First-principles data

Formula; Space group; Theory; Remark; Formation energy [eV/atom]
ordered Rb₀.₅K₀.₅NaSe₀.₅S₀.₅; Imm2, No. 44; HSE06; -; -1.18
SrAgSCl; P4/nmm; LDA; doubtful: it includes the strain energy of another functional's geometry; -1.50
In₂Al₂AsBi₃; R3m, No. 160; PET-MAD-S 1.6 (machine-learned potential); -; -0.11
AuNaC₂; P4/mmm, No. 123; RPA@r²SCAN; -; 0.20